Calculated properties

At the LDA level, CdGePAs (R3m) shows a density of states within about 0.2 eV of the Fermi energy of 0.353 states/eV per atom.
According to LDA, Nb2W2Mo (I4/mmm) (+3% biaxial strain in the (001) plane) has a density of states within about 0.2 eV of the Fermi energy of 0.565 states/eV per atom, a strain energy of 42.55 meV per atom and an average in-plane stress (tensile positive) of 13.72 GPa.